Calculated properties

## Nb2Tc in I4/mmm, (101) surface
DFT (r2SCAN) results
workfunction: 3.50 eV

## (100) BiWNb₆ surface in F4₁32, #210
DFT (r2SCAN) results
workfunction: 3.92 eV